Simulation summary

Within r²SCAN, BaO₂Ra (Fd-3m) is found to have an E_f of -2.64 eV per atom.

Within r²SCAN, NaHf4Tc3Pd2 (P4/mmm) is found to have an E_f of -0.53 eV per atom.

Within r²SCAN, Ca₂Se₃Sn (Imm2) is found to have an E_f of -1.66 eV per atom.

Within r2SCAN+rVV10, zinc selenide is found to have an E_f of -0.83 eV per atom. As measured, it has a formation enthalpy of -170.5 kJ/mol (α, 298.15 K, third-law evaluation, transpiration vapour pressure).

Within r2SCAN+rVV10, copper antimony ditelluride (P6₃mc) is found to have an E_f of -0.06 eV per atom.

AlBaGe (P-6m2) was studied in r2SCAN+rVV10, where its E_f equals -0.59 eV per atom.

Within HSE06+D3, γ-copper(I) iodide is found to have an E_f of -0.27 eV per atom. As measured, CuI (F-43m) has a formation enthalpy of -68.2 kJ/mol (298 K).

Within r²SCAN, Na3Si5B3O16 (P63) is found to have an E_f of -2.77 eV per atom.

Within r²SCAN, CoFeSi₂ (P2₁) is found to have an E_f of -0.40 eV per atom.

Within r2SCAN+rVV10, Ca₂P₂Se₆ (P2₁/c) is found to have an E_f of -1.02 eV per atom.

Ba₈P₃Pt₃ (R3) was studied in r²SCAN, where its E_f equals -1.04 eV per atom.

Cl₄K₂Mg (I4/mmm) was studied in r²SCAN, where its E_f equals -2.22 eV per atom.